DFT-r2SCAN gives the (10-1) facet of Na2Pr4O2Cl9 [P2_1/m] (outermost layer 2 Cl, subsurface Cl) (remark: 4f levels left out) a depth of empty surface states below the conduction band minimum of 0.20 eV and a directionally averaged tensile surface stress of 0.6 N/m.
DFT-r2SCAN predicts that the (001) facet of Sr3AlN3 [P2_1/c] (outermost layer Sr, subsurface N) has a depth of empty surface states below the conduction band minimum of 1.54 eV and a directionally averaged tensile surface stress of 2.4 N/m.
DFT-r2SCAN gives the (100) facet of Ba4Mg(CN2)4F2 [P2_1/c] (outermost layer N, subsurface C) a depth of empty surface states below the conduction band minimum of 0.18 eV and a directionally averaged tensile surface stress of -0.5 N/m.
DFT-r2SCAN gives the (010) surface of CuWO3F2 [P21/m] (ending in half a plane of Cu over OF) a depth of empty surface states below the conduction band minimum of 0.60 eV and a directionally averaged tensile surface stress of -1.0 N/m.